With HSE06 (relaxed in HSE06), we obtain for hydrogen interstitial (H_i) in a-In-Sn-Zn-O with In:Sn:Zn = 3:1:2 (remark: a learned potential made the glass; not checked against measurements; only 6 of 18 sites gave a value; in r2SCAN it would probably ionise first at some sites; a larger cell would probably lower r2SCAN's barrier at most sites) a σ over sites of the lowest single-hop barrier for metal-bonded H to hydroxyl, charge -1 of 0.32 eV.